{"compound": "La2Ni3MnGa4 intermetallic", "space_group": "#115", "method": "AM05", "density of states N(E) averaged over approximately EF ± 0.2 eV [states/eV per atom]": 0.828, "DOS spin polarization near EF [%]": 6.37, "largest single-site spin moment (m_max) [μB]": 3.029}
{"compound": "Mn2FeIr2CoAl2", "space_group": "#115", "method": "DFT (PBEsol)", "bulk elastic modulus [GPa]": 229}
{"compound": "Pb4Si7C", "space_group": "#6", "method": "HSE06 hybrid DFT", "density of states N(E) averaged over approximately EF ± 0.4 eV [states/eV per atom]": 0.162}
{"compound": "SrZnAsH", "space_group": "#166", "system": "constrained to the CaZnAsH lattice", "method": "r2SCAN meta-GGA", "mean nearest-neighbour distance [Å]": 2.147, "avg. NN distance at the Sr site (6 neighbors) [Å]": 2.741}
{"compound": "rubidium praseodymium telluride RbPrTe2", "space_group": "#166", "method": "SevenNet-0 (machine-learned potential)", "ΔHf [eV atom⁻¹]": -1.45}
{"compound": "Mg3Zn3Se5Te", "space_group": "#156", "method": "DFT (PBEsol)", "strong-absorption edge at α = 10 × 10⁴ cm⁻¹ [eV]": 2.979, "spectral reflectance at 589 nm [%]": 23.57, "optical constant n at 589 nm": 2.873, "extinction coefficient k at 589 nm": 0.191, "optical constant n at 193 nm": 2.049, "extinction coefficient k at 193 nm": 2.143}
{"compound": "Mo3S3Se2Te", "space_group": "#156", "method": "PBEsol+DMFT", "highest long-lived on-site d-electron moment in the paramagnetic (PM) phase [μB]": 0.015, "max. instantaneous d moment [μB]": 1.759}
{"compound": "Sr2YScAg4Zn4", "space_group": "#12", "system": "applied [001]–[010] shear of +2.25%", "method": "r2SCAN meta-GGA", "density of states N(E) averaged over approximately EF ± 0.4 eV [states/eV per atom]": 0.708, "strain energy per atom [meV atom⁻¹]": 0.669, "shear stress [GPa]": 0.410}